Calculated properties

At the rev-vdW-DF2//r²SCAN+rVV10 level, the reaction MoO2Cl2 → MoO2Cl2* (between the inhibitors) at a full inhibitor layer of butanoic acid (bound by nPrCOOH → C4H7O2* + ½ H2; 5.6 per nm²), less one molecule per cell, on bare TiN(100) (1.78 nm² cell) (remark: not checked against measurements) shows a reaction energy (from the separated reactants to the adsorbed products) of -1.65 eV.
At the rev-vdW-DF2//r²SCAN+rVV10 level, the reaction TaCl5 → TaCl4* + Cl* at a full inhibitor layer of aniline (bound by aniline → C6H6N* + ½ H2; 2.7 per nm²) on bare W(110) (1.48 nm² cell) (remark: not checked against measurements) shows a reaction energy (from the separated reactants to the adsorbed products) of -1.10 eV.
According to transition-state theory on rev-vdW-DF2//r²SCAN+rVV10, the reaction [C2H5S]* + Ru(tmm)(CO)3 → [C2H5S]Ru(tmm)(CO)2* + CO (Ru(tmm)(CO)3 = tricarbonyl(trimethylenemethane)ruthenium) at a full inhibitor layer of diethyl sulfide (bound by Et2S → C2H5S* + C2H5*; 2.5 per nm²) on clean (0001) surface of ruthenium (1.57 nm² cell, gas at 10 Pa) (remark: not checked against measurements; an unconfirmed saddle; the product can fall back, so it assumes a further step that takes 1 s; the separated products may be too high; with estimated vibrations) has a log10 of the net rate per site in s⁻¹, ignoring competing reactions (150 °C) of -11.4, a log10 of the net rate per site in s⁻¹, ignoring competing reactions (250 °C) of -11.6 and a log10 of the net rate per site in s⁻¹, ignoring competing reactions (350 °C) of -10.0.
At the transition-state theory on HSE06-D3(BJ)//r²SCAN+rVV10 level, the reaction MoO2Cl2 → MoO2Cl* + Cl* at a full inhibitor layer of (dimethylamino)trimethylsilane (bound by SiMe3(NMe2) + H* → SiC3H9* + C2H7N; 3.1 per nm²) on monoclinic HfO2(-111) hydroxylated to 2.3 OH/nm² at terminal sites and 2.3 OH/nm² at bridging sites (1.31 nm² cell, gas at 10 Pa) (remark: not checked against measurements; from a constrained structure, not a true saddle; in the adsorbed product the ligand only bridges to the surface; the top may be a constrained point on the way into the layer; the top of the way in, as none of the reaction's own was located; with estimated vibrations) shows a log10 of the reverse rate constant in s⁻¹ (400 °C) of 5.5.
At the HSE06-D3(BJ)//r²SCAN+rVV10 level, the reaction Ru(tmm)(CO)3 → Ru(tmm)(CO)2* + CO (Ru(tmm)(CO)3 = tricarbonyl(trimethylenemethane)ruthenium) at a full inhibitor layer of (tert-butyl)(dimethylamino)dimethylsilane (bound by SiMe2(tBu)(NMe2) + H* → SiC6H15* + C2H7N; 0.7 per nm²) on methylated amorphous SiO2 as a model for SiOCH, with 2.8 Si–CH3 nm⁻² and 1.4 OH nm⁻² (1.45 nm² cell) (remark: not checked against measurements; one patch of a glass that a learned potential made; the slab may have a lower form) shows a reaction energy (from the separated reactants to the separated products) of 1.25 eV.
According to transition-state theory on rev-vdW-DF2//r²SCAN+rVV10, the reaction C3H4F3S* → C3H4F3* + S* at a full inhibitor layer of CF3C2H4SH (bound by CF3C2H4SH → C3H4SF3* + ½ H2; 6.1 per nm²) on clean (111) surface of copper (1.48 nm² cell) (remark: r2SCAN+rVV10 missed its lab check on layers' densities and losses; a structure isn't fully relaxed; the product can fall back, so it assumes a further step that takes 1 s; the products may lie far above their lowest places; with estimated vibrations) has a log10 of the net rate per site in s⁻¹, ignoring competing reactions (150 °C) of -14.2, a log10 of the net rate per site in s⁻¹, ignoring competing reactions (250 °C) of -11.6, a log10 of the net rate per site in s⁻¹, ignoring competing reactions (350 °C) of -9.8 and a log10 of the net rate per site in s⁻¹, ignoring competing reactions (450 °C) of -8.5.